Sn₂Ge₅Te₇ (R3̄m, no. 166) (-1% uniaxial strain along [0001]) was studied in r²SCAN, where its volume equals 28 Å³ per atom. LiNbRhTl (F4̄3m, no. 216) was studied in r²SCAN, where its bulk modulus equals 147 GPa. Co₃Ga₂ (P4/mmm, no. 123) was studied in optPBE-vdW (remark: doubtful), where its density of states within about 0.2 eV of the Fermi level equals 0.799 states/eV per atom and its spin polarisation near the Fermi level equals -29.71 %. KNa₃I₄ (Cmmm, no. 65) was studied in GGA-PBEsol (remark: without LO-TO splitting), where its highest zone-center phonon equals 165 cm⁻¹. ZrTiNi₂Si₂ (R3m, no. 160) (on the lattice of ZrTiPt2Si2) was studied in HSE, where its elastic constant C33 equals 162.3 GPa, its elastic constant C44 equals 59.06 GPa, its Poisson's ratio (Hill average) equals 0.172, its longitudinal speed of sound in a polycrystal equals 5.715 km/s, its transverse speed of sound in a polycrystal equals 3.598 km/s and its elastic Debye temperature equals 452.2 K. La₂PdNiBi₂ (P6̄m2, no. 187) was studied in HSE, where its formation energy equals -1.0 eV per atom. Within evGW0@PBEsol, La₄Cu₄O₄SSe₃ (P4mm, no. 99) (-0.8% uniaxial strain along [110]) is found to have a computed band gap of 2.7 eV. Within r²SCAN, vacancy-ordered double perovskite Rb₂PtCl₆ (-0.5% biaxial strain in the (001) plane) (remark: without LO-TO splitting) is found to have a highest zone-center phonon of 339 cm⁻¹.